Computed values

An O atom (of a hydroxyl; neighbours Ga at 1.97 Å (which has 5 O), Ga at 2.03 Å (5 O); H at 0.976 Å; 0.98 Å from the defect) at interstitial H (charge +1; as a hydroxyl; nearest metals Ga at 2.5 Å, Ga at 2.5 Å, Ga at 2.7 Å, Ga at 2.7 Å and Ga at 2.8 Å) in amorphous In-Ga-Zn-O (In:Ga:Zn = 1:4:1) (1 eV broadening, energy scale calibrated to ZnO's measured peak) was studied in r2SCAN with a full core hole (remark: such values missed their lab check; a learned potential made the glass), where its oxygen K-edge XAS onset (0.25 Mb cross-section threshold) equals 534.01 eV, its E_centroid (O K-edge XAS, 528–548 eV) equals 539.75 eV, its photon energy of the 1st of 2 absorption maxima at the oxygen K edge equals 536.1 eV and its E_peak (O K-edge XAS, 2nd of 2 peaks) equals 543.5 eV.
Within r2SCAN with half a core hole, an O atom (of a hydroxyl; neighbours Zn at 2.05 Å (which has 4 O), Zn at 2.10 Å (5 O), In at 2.30 Å (6 O); H at 0.969 Å; 0.97 Å from the defect) at interstitial H (charge +1; as a hydroxyl; nearest metals Zn at 2.4 Å, Zn at 2.5 Å, Zn at 2.6 Å, Zn at 2.7 Å and In at 2.7 Å) in a-InZnO (In:Zn = 1:2) (1 eV broadening, energy scale calibrated to ZnO's measured peak) (remark: such values missed their lab check; a learned potential made the glass) is found to have an oxygen K-edge XAS onset (0.25 Mb cross-section threshold) of 533.42 eV, an E_centroid (O K-edge XAS, 528–548 eV) of 539.95 eV, a photon energy of the 1st of 4 absorption maxima at the oxygen K edge of 535.1 eV, an E_peak (O K-edge XAS, 2nd of 4 peaks) of 539.4 eV, an O K-edge XAS peak energy E_peak (3rd of 4) of 543.5 eV and an energy of the 4th of 4 peaks in the oxygen K-edge X-ray absorption spectrum of 546.0 eV.
Within r2SCAN with a full core hole, an O atom (neighbours Ga at 1.81 Å (which has 4 O), Ga at 1.88 Å (5 O), In at 2.10 Å (6 O); 3.44 Å from the defect) at an O vacancy (charge 0; the missing O was bonded to 3 In and 1 Ga; nearest metals In at 1.9 Å, In at 2.1 Å, In at 2.4 Å, Ga at 2.4 Å and Ga at 3.7 Å) in amorphous In-Ga-Zn-O (In:Ga:Zn = 3:2:1) (1 eV broadening, energy scale calibrated to ZnO's measured peak) (remark: such values missed their lab check; a learned potential made the glass; it may ionize in a larger cell) is found to have an oxygen K-edge XAS onset (0.25 Mb cross-section threshold) of 532.36 eV, an E_centroid (O K-edge XAS, 528–548 eV) of 539.15 eV, a photon energy of the 1st of 4 absorption maxima at the oxygen K edge of 534.0 eV, an E_peak (O K-edge XAS, 2nd of 4 peaks) of 537.4 eV, an O K-edge XAS peak energy E_peak (3rd of 4) of 540.6 eV and an energy of the 4th of 4 peaks in the oxygen K-edge X-ray absorption spectrum of 546.3 eV.
An O atom (neighbours Ga at 1.81 Å (which has 4 O), In at 2.05 Å (5 O), In at 2.22 Å (7 O)) in a-InGaO (In:Ga = 1:2) (defect-free, quenched sample 6, 1 eV broadening, energy scale calibrated to ZnO's measured peak) was studied in r2SCAN with half a core hole (remark: such values missed their lab check; a learned potential made the glass), where its oxygen K-edge XAS onset (0.25 Mb cross-section threshold) equals 531.52 eV, its E_centroid (O K-edge XAS, 528–548 eV) equals 539.01 eV, its photon energy of the 1st of 4 absorption maxima at the oxygen K edge equals 533.6 eV, its E_peak (O K-edge XAS, 2nd of 4 peaks) equals 535.7 eV, its O K-edge XAS peak energy E_peak (3rd of 4) equals 539.7 eV and its energy of the 4th of 4 peaks in the oxygen K-edge X-ray absorption spectrum equals 546.6 eV.